Computed values

orthorhombic NaAs$_3$O$_4$I$_2$ (Amm2) / PBEsol+D3(BJ) / average electron effective mass 0.26 m₀